## trigonal ScCdIO6 (space group P-31c, No. 163)
r²SCAN results
electron mass (in the ab plane): 0.44 m_e
electron mass (along c): 0.50 m_e

## triclinic CsPO2S (space group P-1, No. 2)
r2SCAN+rVV10 results
electron mass (at 19° from the normal to the ab plane): 0.42 m_e
electron mass (at 19° from the normal to the ac plane): 0.46 m_e
electron mass (at 7° from a): 0.69 m_e

## monoclinic La2SrBr8 (space group C2/m, No. 12)
r2SCAN+rVV10 results
electron mass (at 4° from the normal to the ab plane): 28 m_e

## orthorhombic AgNaRb2Se2 (space group Ibam, No. 72)
r2SCAN+rVV10 results
electron mass (along c): 0.23 m_e
electron mass (along b): 0.24 m_e
electron mass (along a): 0.24 m_e

## orthorhombic NiS2 (space group Pnnm, No. 58)
r²SCAN results
electron mass (along b): 1.5 m_e
electron mass (along a): 2.1 m_e
electron mass (along c): 3.5 m_e

## monoclinic CaBO3H (space group P2_1/c, No. 14)
r²SCAN results
electron mass (at 20° from [10−1]): 0.43 m_e
electron mass (at 24° from [101]): 0.58 m_e
electron mass (along b): 0.62 m_e

## monoclinic Ag2CsBrCl2 (space group P2_1/m, No. 11)
r2SCAN+rVV10 results
electron mass (at 16° from c): 0.44 m_e
electron mass (along b): 0.52 m_e
electron mass (at 16° from the normal to the bc plane): 0.54 m_e

## hexagonal Zn2CuSr2P3 (space group P6_3/mmc, No. 194)
r²SCAN results
electron mass (in the ab plane): 0.70 m_e
electron mass (along c): 0.40 m_e

## trigonal PuScKCl6 (space group P-31c, No. 163)
r2SCAN+rVV10 results
electron mass (in the ab plane): 12 m_e

## tetragonal PdHgRb2Cl6 (space group I4/mmm, No. 139)
r2SCAN+rVV10 results
electron mass (in the ab plane): 2.1 m_e
electron mass (along c): 0.25 m_e

## hexagonal MgRbBr3 (space group P6_3/mmc, No. 194)
r2SCAN+rVV10 results
electron mass (in the ab plane): 0.32 m_e
electron mass (along c): 0.31 m_e

## monoclinic RuSe3O9 (space group Cc, No. 9)
r²SCAN results
electron mass (at 18° from a): 4.4 m_e
electron mass (at 18° from the normal to the ab plane): 10 m_e
electron mass (along b): 11 m_e